DFT results

* Cs2CeCl4F2 (space group C2/m): r2SCAN+rVV10 cell volume per atom 28.9 Å3/atom
* Al3 Cu13 (space group Amm2): r²SCAN cell volume per atom 12.0 Å3/atom
* Co1 Hf1 Zr1 (space group Fddd): r²SCAN cell volume per atom 18.1 Å3/atom
* KTlReCl6 (space group P-31c): r2SCAN+rVV10 cell volume per atom 29.9 Å3/atom